With r2SCAN, we obtain for ScSn2 in I41/amd a theoretical density of 6.64 g cm⁻³, an E_compound − E_competing phases of -10 meV/atom, an energy of cohesion of 3.99 eV/atom and an electronic DOS g(EF) of 0.47 per eV per atom. With r2SCAN, we obtain for ZrTa2C in Cmmm, no. 65 a theoretical density of 11.87 g cm⁻³, an E_compound − E_competing phases of 67 meV/atom, an energy of cohesion of 7.78 eV/atom and an electronic DOS g(EF) of 0.55 per eV per atom. With r2SCAN, we obtain for Ag2GeS3 in Cmc21, no. 36 a theoretical density of 4.76 g cm⁻³, an E_compound − E_competing phases of 0 meV/atom and an energy of cohesion of 3.38 eV/atom. When it is measured, the density is 4.828 g/cm³ (orthorhombic, calculated from lattice parameters, X-ray). With r2SCAN, we obtain for Ga4SiS4 in Pa-3, no. 205 a theoretical density of 3.83 g cm⁻³, an E_compound − E_competing phases of 31 meV/atom and an energy of cohesion of 3.75 eV/atom. With r2SCAN, we obtain for Cu2AgSn in P63/mmc, no. 194 a theoretical density of 9.07 g cm⁻³, an E_compound − E_competing phases of 74 meV/atom, an energy of cohesion of 3.39 eV/atom and an electronic DOS g(EF) of 0.22 per eV per atom. With r2SCAN, we obtain for cation-ordered orthorhombic zinc titanium nitride a theoretical density of 4.90 g cm⁻³, an E_compound − E_competing phases of -57 meV/atom and an energy of cohesion of 4.99 eV/atom. With revTPSS, we obtain for Sr5In3 in I4/mcm, no. 140 a theoretical density of 4.18 g cm⁻³ and an electronic DOS g(EF) of 0.90 per eV per atom. With r2SCAN, we obtain for NiHf23N12 in Pmm2, no. 25 a theoretical density of 13.16 g cm⁻³, an E_compound − E_competing phases of 126 meV/atom, an energy of cohesion of 7.05 eV/atom and an electronic DOS g(EF) of 0.43 per eV per atom. Calculations on MgMnGe in P4/nmm, no. 129 with r2SCAN yield a theoretical density of 4.79 g cm⁻³, an E_compound − E_competing phases of -36 meV/atom, an energy of cohesion of 3.24 eV/atom and an electronic DOS g(EF) of 0.29 per eV per atom. With r2SCAN, we obtain for Pd6Al5 in Immm a theoretical density of 7.88 g cm⁻³, an E_compound − E_competing phases of 75 meV/atom, an energy of cohesion of 4.69 eV/atom and an electronic DOS g(EF) of 0.33 per eV per atom. Calculations on parkerite-type Ni3Bi2S2 with r2SCAN yield a theoretical density of 8.48 g cm⁻³, an E_compound − E_competing phases of -10 meV/atom, an energy of cohesion of 3.81 eV/atom and an electronic DOS g(EF) of 0.29 per eV per atom. As measured, Ni3Bi2S2 (parkerite, Pmc21) has a density of 8.4 g/cm³. With r2SCAN, we obtain for Pd6Ag5Sb in Immm, no. 71 a theoretical density of 10.97 g cm⁻³, an E_compound − E_competing phases of -3 meV/atom, an energy of cohesion of 3.65 eV/atom and an electronic DOS g(EF) of 0.26 per eV per atom. Calculations on Ni13Ga9 in C2/m with r2SCAN yield a theoretical density of 8.78 g cm⁻³, an E_compound − E_competing phases of -5 meV/atom, an energy of cohesion of 4.29 eV/atom and an electronic DOS g(EF) of 0.45 per eV per atom. Calculations on PdPt2Bi2 in R-3m, no. 166 with r2SCAN+rVV10 yield a theoretical density of 14.43 g cm⁻³, an E_compound − E_competing phases of 21 meV/atom, an energy of cohesion of 4.58 eV/atom and an electronic DOS g(EF) of 0.38 per eV per atom. Calculations on La4Ti5Te3O24 in P1, no. 1 with r2SCAN yield a theoretical density of 5.39 g cm⁻³, an E_compound − E_competing phases of 7 meV/atom and an energy of cohesion of 6.01 eV/atom. With r2SCAN+rVV10, we obtain for BiMgCrO5 in P21/c a theoretical density of 5.60 g cm⁻³, an E_compound − E_competing phases of 51 meV/atom and an energy of cohesion of 4.86 eV/atom. With r2SCAN, we obtain for NiIrP in Pnma, no. 62 a theoretical density of 12.29 g cm⁻³, an E_compound − E_competing phases of 117 meV/atom, an energy of cohesion of 5.46 eV/atom and an electronic DOS g(EF) of 0.31 per eV per atom. Calculations on Ba3Bi2Se6 in C2/m, no. 12 with r2SCAN+rVV10 yield a theoretical density of 5.99 g cm⁻³, an E_compound − E_competing phases of 50 meV/atom and an energy of cohesion of 4.03 eV/atom. Calculations on TiGeTe4 in Cmc21 with rev-vdW-DF2 yield a theoretical density of 6.24 g cm⁻³ and an E_compound − E_competing phases of 16 meV/atom. Calculations on NaInTe2 in Ibam (no spin) with r2SCAN+rVV10 yield a theoretical density of 5.27 g cm⁻³ and an energy of cohesion of 2.93 eV/atom. Calculations on LuAg in Pm-3m with r2SCAN yield a theoretical density of 10.55 g cm⁻³, an energy of cohesion of 3.90 eV/atom and an electronic DOS g(EF) of 0.531 per eV per atom. With r2SCAN, we obtain for Eu2AuPb in P4/mmm a theoretical density of 10.26 g cm⁻³, an E_compound − E_competing phases of 4 meV/atom, an energy of cohesion of 3.44 eV/atom and an electronic DOS g(EF) of 0.63 per eV per atom. Calculations on PdAg2S in Cmcm with r2SCAN yield a theoretical density of 8.44 g cm⁻³, an E_compound − E_competing phases of 40 meV/atom, an energy of cohesion of 3.38 eV/atom and an electronic DOS g(EF) of 0.10 per eV per atom. With r2SCAN+rVV10, we obtain for Na3BiO4 in P2/c, no. 13 a theoretical density of 5.56 g cm⁻³, an E_compound − E_competing phases of -76 meV/atom and an energy of cohesion of 3.74 eV/atom.